ScZrNiSi2 (C2/m) was studied in DFT-r2SCAN, where its Fermi-level DOS projected onto Sc 3d orbitals (per eV per Sc atom) equals 0.47, its Fermi-level DOS projected onto Zr 4d orbitals (per eV per Zr atom) equals 0.64, its Fermi-level DOS projected onto Ni 3d orbitals (per eV per Ni atom) equals 0.52 and its Fermi-level DOS projected onto Si 3p orbitals (per eV per Si atom) equals 0.20. Within DFT-r2SCAN, B4UW (Pbam) is found to have a modulus of rigidity (G) of 206 GPa, a modulus of elasticity of 481 GPa, a Poisson ratio (ν) of 0.17, a calculated density of 12.2 g/cc, a bulk modulus of 241 GPa and an A^U of 0.30. Within DFT-r2SCAN, B4Ir5Pu2 (Fmmm) is found to have a principal EFG component Vzz at the B site of 0.82 ×10²¹ V/m², a B quadrupolar asymmetry parameter ηQ of 0.71, a B quadrupolar coupling magnitude of 0.803 MHz and a highest pure quadrupole resonance frequency of boron of 0.434 MHz. Cs(UO2)2(C2O4)2(OH)·H2O (P21/m) was studied in r2SCAN+U, where its closest H–O contact distance equals 0.97 Å, its closest C–O contact distance equals 1.25 Å, its closest U–O contact distance equals 1.77 Å and its closest Cs–O contact distance equals 3.10 Å. Within r2SCAN+U shifted to the HSE06 gap, AlCa4Mn3O10 (Pm) is found to have a long-wavelength refractive index of 2.09, an optical dielectric constant of 4.36, a real refractive index (589 nm) of 2.27, a zero-frequency electronic birefringence Δn(0) of 0.064, a refractive-index anisotropy at 589 nm of 0.138 and a direct absorption onset at α = 1 μm⁻¹ of 2.31 eV. Within DFT-r2SCAN, Ta3WIr4 (Pmmm) is found to have an interband part of Im ε(ω) at a photon energy of 3 eV of 25 and an interband part of Im ε(ω) at a photon energy of 5 eV of 14. Within r2SCAN+U+rVV10, CoF12Os2 (P-1) is found to have a distance to the convex hull of 0.0 meV per atom, a calculated density of 5.82 g/cc and a spin-orbit-corrected formation energy per atom of -2.058 eV/atom. Ge4IrRu3Y2 (P-4m2) was studied in DFT-r2SCAN, where its 4s orbital population per Ge atom (occupied states) equals 1.3, its barycentre of the filled part of the Ge 4s band referenced to the Fermi energy equals -9.56 eV, its 4p orbital population per Ge atom (occupied states) equals 2.8 and its barycentre of the filled part of the Ge 4p band referenced to the Fermi energy equals -3.81 eV.